Simulation summary

Calculations on gaseous MoF5(OH) (name: pentafluoro(hydroxo)molybdenum) with ωB97M-V//ωB97X-D3(BJ) yield an O 2p contribution to the orbital from which the electron is removed in vertical ionisation of 73 %, a F 2p contribution to the orbital from which the electron is removed in vertical ionisation of 23 % and a √⟨r²⟩ of the orbital emptied upon vertical ionization of 1.4 Å.
With PBEsol on r²SCAN geometries, we obtain for an interstitial Mo atom in OSG (SiCOH) with two methyl groups per three Si atoms (charge state +2, E_F at midgap, averaged over the lowest-energy site of each cell) (remark: not checked against measurements; the glass is a bond-switching model) a formation energy in the Mo-rich limit (bulk Mo reference) of 6.56 eV and a solution energy relative to a free Mo atom of -0.56 eV.
Calculations on the reaction of H₂O₂ with Si(OSiH₃)₃–OH (model compound for SiO₂) in water that cleaves the Si–O linkage but not the reagent's O–O bond (associative attack at 1 molar etchant, with 3 more water molecules included explicitly) with LC-ωPBE-D3(BJ)/SMD//B3LYP-D4 (remark: this method missed its lab check) yield a Gibbs energy of activation at 25 °C taken as the largest increase from the reactants or any preceding minimum of 86.9 kJ mol⁻¹ and a base-10 logarithm of the per-bond Eyring rate in s⁻¹ at 25 °C and an etchant concentration of 1 mol L⁻¹ of -2.4.
Calculations on GaIr₅Mg₂B₂ in No. 127 (geometry optimized at the r²SCAN level) with r²SCAN + Boltzmann transport with a constant relaxation time (remark: this method missed its lab check on Hall coefficients for a constant mean free path) yield a 295 K ordinary Hall coeff. (low field, B along a, − for electrons, + for holes) of 2.68 ×10⁻¹⁰ m³/C, a R_H (ordinary, B → 0, B ∥ c, T = 295 K, negative if electron-like) of 3.93 ×10⁻¹⁰ m³/C and a direction-averaged ordinary low-field Hall coefficient R_H at 295 K (negative for electrons) of 3.10 ×10⁻¹⁰ m³/C.
With RPBE//rev-vdW-DF2, we obtain for wurtzite AlN in P63mc (remark: not checked against measurements) a harmonic ΔG of formation from Al(s) + N₂(g) at 200 °C and 1 bar N₂ of -0.941 eV per atom, a harmonic ΔG of formation from Al(s) + N₂(g) at 300 °C and 1 bar N₂ of -0.887 eV per atom and a harmonic ΔG of formation from Al(s) + N₂(g) at 400 °C and 1 bar N₂ of -0.833 eV per atom.
Calculations on the gas-phase dissociative ionization e⁻ + GeH2FCl → GeH2Cl + F⁺ + 2 e⁻ with PBE0-D3(BJ)//ωB97X-D3(BJ) (remark: not checked against measurements) yield a thermodynamic threshold (T = 0 K) of 22.64 eV.
Calculations on the aqueous cleavage of the Hf-O bond of Hf(OH)3-OZr(OH)3 (a cluster model of doped or mixed HfO2) by HF (3 additional explicit H₂O, etchant at 1 mol L⁻¹, path starting with binding of the new group at the metal center) with ωB97M-V/SMD//B3LYP-D4 (remark: this method missed its lab check; includes the metal's uptake of water; the metal may hold too few waters; forms with a further bridge, which can be much lower, were left out) yield an electronic energy change on forming the reactant complex from the isolated reactants of -140.3 kJ mol⁻¹, an electronic energy of the first transition state (Hf-F bond formation) relative to the separated reactants of -129.4 kJ mol⁻¹, a relative electronic energy of the intermediate with the bond uncleaved and a new ligand other than water at the metal center (separated reactants = 0) of -207.6 kJ mol⁻¹, an electronic energy change from the isolated reactants to transition state 2 (Hf-O bond dissociation) of -133.9 kJ mol⁻¹ and an electronic energy of the product complex relative to the isolated reactants of -160.2 kJ mol⁻¹.
With r²SCAN+rVV10, we obtain for brookite SnO2 (fully optimized at 0 GPa) (remark: this method missed its lab check; the brookite cell's phonons weren't tested) an energy with the rutile phase taken as zero of 205.2 meV per formula unit.
With PBE0-D3(BJ)//ωB97X-D3(BJ), we obtain for the gas-phase ion-pair formation e⁻ + SeHF → SeF⁺ + H⁻ + e⁻ (remark: not checked against measurements) a thermodynamic threshold (T = 0 K) of 12.17 eV.
Calculations on the exchange reaction GeH₄(g) + AlCl₃(g) → GeH₃Cl(g) + AlHCl₂(g) with r²SCAN-D4//ωB97X-D3(BJ) (remark: not checked against measurements) yield a ΔH_rxn at 298 K of 84.1 kJ mol⁻¹.
Calculations on one impact of a neutral 25 eV Cl atom on pristine monoclinic HfO₂(-111) (incident along the normal, aimed at a point 0.1 Å from the highest Hf atom, on a line that passes 1.69 Å from O at the top and 0.10 Å from Hf 0.9 Å below the top, slab at 0 K, at the moment of the greatest force on the projectile) with PBEsol on r²SCAN geometries (remark: not checked against measurements; one trajectory, not a mean) yield a potential energy V (zero for the slab at rest with the projectile far away) of 19.74 eV.
Calculations on Nb substituting for Ta (Nb_Ta) in orthorhombic tantalum(V) nitride (Wyckoff position 8f, coordinated by 6 N at 2.09 Å on average, μ_Nb − μ_Nb(element) = -1.68 eV and μ_Ta − μ_Ta(element) = -1.68 eV) with r²SCAN with HSE06 band edges (remark: the defect may not keep this charge in a larger cell; not checked against measurements) yield an E_form at the VBM (q = -1) of 3.21 eV and an E_form at the VBM (q = -2) of 5.97 eV.